Simulation summary

gas-phase reaction Rh(EtCp)(cod) → Rh(CH3)(cod) + cyclo[C(CH2)CHCHCHCH], cod: 1,5-cyclooctadiene | optB88-vdW//PBE0-D3(BJ) (remark: the same calculation in ωB97M-V missed its lab check on main-group barriers; the saddle lies below the separated products; a bond opens before this saddle, over an unknown barrier) | activation enthalpy at 298 K (one step): 241.3 kJ/mol
diamond-cubic Ge [Fd-3m], Cu on Ge's site, in its lowest form at each charge | r2SCAN | lowest principal value of the elastic dipole (positive if it expands the crystal) (charge -2, Fermi level at the valence band top): -4.6 eV | middle principal value of the elastic dipole (positive if it expands the crystal) (charge -2, Fermi level at the valence band top): 0.8 eV | highest principal value of the elastic dipole (positive if it expands the crystal) (charge -2, Fermi level at the valence band top): 0.8 eV
V_O with added S near the a-Al2O3/a-In3GaZn2O8 interface, 0.4 Å into the amorphous In3GaZn2O8 from interface 1 | HSE06 (remark: one site in one model; the glass itself may hold the carrier; the passivant doesn't stay bonded at the defect; includes a wider rearrangement of the stack; an unsure charge correction; this method missed its lab check) | transition level above valence band of amorphous In3GaZn2O8 (+4/+2): 2.04 eV | transition level above valence band of amorphous In3GaZn2O8 (+4/0): 2.04 eV
clean Co(0001), reaction Ru(C6H6)(chd) → Ru(chd)* + C6H6* (Ru(C6H6)(chd) = (benzene)(1,3-cyclohexadiene)ruthenium), 0.84 nm² cell, gas at 10 Pa | transition-state theory on optB88-vdW//r²SCAN+rVV10 (remark: r2SCAN+rVV10 missed its lab check on sticking probabilities; a higher saddle may lie on the way; crowded by its periodic images; the adsorbed molecule has a nearly broken bond; the saddle may be that of another motion) | Arrhenius activation energy of the reaction from the adsorbed state (250 °C): 0.50 eV | log10 of the rate constant of the reaction from the adsorbed state in s⁻¹ (250 °C): 7.8 | log10 of the forward rate per site in s⁻¹, ignoring the reverse reaction (250 °C): 4.2